With r2SCAN, we obtain for the (100) surface of ZnGa2GeP4 in #82 a surface energy of 1.04 J/m².
Calculations on the (110) surface of Ti3P in #86 with r2SCAN yield a surface energy of 2.01 J/m².
With r2SCAN, we obtain for the (20-21) surface of Zn2Mn3Cr4SbS8 in P31m a surface energy of 0.63 J/m².
With r2SCAN, we obtain for the (321) surface of Hf10NiSnSb4 in #97 (no spin) a surface energy of 1.63 J/m².